Computed values

Calculations on ZrOs2 (space group P63/mmc) with r²SCAN yield a calculated density of 15.60 g/cm^3, an energy above the lowest-energy combination of other phases of -10 meV per atom, a cohesive energy (E$_{coh}$) of 7.74 eV atom⁻¹ and a DOS at E$_F$ of 0.80 per eV per atom.
With HSEsol, we obtain for Ag$_7$CuMg$_{16}$Al$_8$Te$_{32}$ (space group I$\bar{4}$2m, tetragonal) a volume of 31.2 Å³ per atom.
With r2SCANh, we obtain for Ag$_8$SnAs$_7$Se$_{16}$ (space group P$\bar{1}$, triclinic) a heat of formation of -0.12 eV atom⁻¹.
With GGA-PBEsol, we obtain for Sc$_2$TiCo$_5$B$_2$ (space group P4/mbm, tetragonal) a volume of 11.1 Å³ per atom.
Measurements on ZnSnP2 (I-42d) find a band gap of 1.66 eV (chalcopyrite, at Γ). With an optimally tuned hybrid with spin-orbit coupling, we obtain for chalcopyrite ZnSnP2 (space group I-42d) a calculated bandgap energy of 1.67 eV.
With the RPA on formation and cohesion (on r2SCAN's orbitals), we obtain for Zr4N3 (space group C2/m) an E$_{coh}$ (RPA) of 7.07 eV atom⁻¹.
Calculations on SnSi$_2$O$_6$ (space group C2/c, monoclinic) with r²SCAN yield a B$_0$ of 109 GPa.
With r2SCAN+rVV10, we obtain for defect chalcopyrite HgGa$_2$Te$_4$ a B$_0$ of 34 GPa.
Calculations on CaCdSe$_2$ (space group P$\bar{4}$m2, tetragonal) with HISS yield a calculated E$_g$ (HISS) of 2.93 eV and a calculated excess of the smallest direct bandgap over the fundamental bandgap at the HISS level of 0.06 eV.
Calculations on ordered PdTe$_{1.6}$Se$_{0.4}$ (space group Cm, monoclinic) with r2SCAN+rVV10 yield a G of 26 GPa and a Young's modulus E of 69 GPa.
Calculations on In$_{16}$Te$_8$Se$_{15}$S (space group Cm, monoclinic) with HSEsol yield a net spin moment of 0.00 μB per atom.
With r2SCAN+rVV10, we obtain for Na$_2$HgSnS$_4$ (space group I$\bar{4}$, tetragonal) a net spin moment of 0.00 μB per atom.
Calculations on a dilute Li solute in Co21Sn2B6 (space group Fm-3m) with r²SCAN yield a dissolution energy of lithium of -0.20 eV, a ΔH$_{sol}$(Li) at saturation of 0.46 eV and a change in supercell volume due to one Li atom of -0.5 Å^3.
With r²SCAN, we obtain for a Rh$_{16}$Pt$_7$Cu(20$\bar{3}$) slab (space group Cm, monoclinic) a specific surface energy of 2.46 J/m².
Calculations on a Th$_4$Ru$_7$Ge$_6$(111) slab (space group Im$\bar{3}$m, cubic) with RPBE yield a RPBE E$_{ads}$(N$_2$, molecular) of -0.28 eV.
With r2SCAN+U, we obtain for a Sc$_7$V$_9$O$_{24}$(11$\bar{3}$) slab (space group P1, triclinic) a H adsorption energy at an anion site of -0.24 eV.
With r²SCAN, we obtain for a MgZr$_8$(110) slab (space group I4/mmm, tetragonal) a non-dissociative H$_2$O adsorption energy with the r2SCAN functional of -0.88 eV.
With GGA-PBEsol, we obtain for the (101) surface of HfPtSi (space group Pnma) an E$_{vac}$ − E$_F$ of 3.97 eV.
Calculations on a hexagonal Laves phase ZrAl$_2$(10$\bar{1}$2) slab with r²SCAN yield an E$_{vac}$ − E$_F$ of 3.73 eV.
Calculations on YZrGe (space group P4/nmm, tetragonal) with r2SCAN+rVV10 yield a G of 49 GPa and a Young's modulus E of 124 GPa.
With r²SCAN, we obtain for Pd$_5$Te (space group C2/m, monoclinic) a B$_0$ of 147 GPa.
Calculations on a Mg$_2$Ru$_5$B$_4$(210) slab (space group Pbam, orthorhombic) with r²SCAN yield a specific surface energy of 2.32 J/m².
With r2SCAN+rVV10, we obtain for the (102) surface of Cd4Te2SeS (space group I-4) a specific surface energy of 0.43 J/m².
Calculations on a neutral In vacancy in CuInSnSe4 (space group I-4) with r²SCAN yield a change in net magnetic moment per vacancy of 2.91 μ_B.